{"compound": "La2CCl2", "space_group": "P-3m1", "method": "r2SCAN+D3(BJ)", "effective mass of electrons [m_e]": 0.59}
{"compound": "Hf2LaKO6", "space_group": "Amm2, #38", "method": "TPSS", "effective mass of electrons [m_e]": 0.60}